DFT results

compound; system; theory; remark; result
sapphire (Al2O3); Ca-for-Al substitution next to a N-for-O substitution, charge state 0, C1 symmetry; DFT (r2SCAN); -; "N–O bond length at the defect 1.596 Å; net μ_spin 0 μB"
Ni impurity at the Mo(110)/bcc-Ta(110) coincidence-site-lattice interface; substitutional solute, most open Mo site, 0.63 nm² of interface per solute atom, 9:8 commensurate surface cells, in-plane rotation 19.5°, tantalum strained 1.1% and 1.1%; DFT (r2SCAN); "not checked against measurements; an idealized interface, with no sites tried inside the Ta; an atom of the conductor has entered the other material"; solute segregation energy, referenced to a substitutional site in bulk Mo (negative values favour segregation) -1.29 eV
short-circuited Mo(110)/wurtzite Al0.67Sc0.33N(0001)/Mo(110) capacitor; 8 cation planes thick, ordered alloy with zigzag chains of the rarer cation, bcc Mo strained to fit the film, abrupt single-domain model, with Ru in place of the metal of the electrode's first plane at its top interface, at the top electrode; PBEsol with a finer k-mesh on r2SCAN+rVV10 geometries; "the same calculation in r2SCAN+rVV10 missed its lab check; an electrode reconstructed; includes any change in the interface's bonding"; ferroelectric modulation of the electron barrier height (polarisation away from minus towards the electrode) 0.21 eV
amorphous In-Ga-Zn oxide (In:Ga:Zn = 10:1:1); H on metal at interstitial H (charge -1); DFT (r2SCAN); "such values missed their lab check, which had only other elements; a learned potential made the glass; some sites aren't minima in HSE06; some sites include a lasting rearrangement of the glass; most sites probably have a lower form"; magnitude of the ²H quadrupole coupling constant C_Q (e²qQ/h), mean of 3 sites bonded to 1 In and 1 Zn 0.050 MHz
chlorine-terminated silicon (100)-(2×1) with one chlorine atom at each end of every dimer; "band of the Si-Cl stretch of Cl bonded to Si (the higher in wavenumber of 2 such; one mode per cell), cell area 1.2 nm²"; DFT (PBEsol); -; harmonic vibrational wavenumber ν̃ 578 cm^-1
4H-SiC; antisite C on the Si sublattice next to a Si-site vacancy, hk configuration on the Si sublattice, M = 0 μB (q = 0) and 1 μB (q = -1), metastable geometry in the -1 charge state; DFT (r2SCAN); "the spin is unsure; may be a broken-symmetry spin state"; "ΔQ (0/-1) 0.72 amu^½ Å; max. atomic displacement, 0/-1 0.10 Å"
GaAs; Pt interstitial, net magnetization 1 μB (q = +1), 0 μB (q = 0); hybrid DFT (HSE06); such energies were too low in their lab check; "vertical photoluminescence energy for electron capture at charge +1 0.86 eV; vertical optical transition energy for hole ionization at q = +1 0.49 eV"
ClF3 adsorbed on bare GaN(10-10); coverage 1.01 per nm², reacted: split into Cl (on N) and 3 × F (on Ga), 3 Cl-F bonds opened; ωB97M-V//r2SCAN+rVV10; not checked against measurements; reactive adsorption energy from the gas (negative if exothermic) -8.59 eV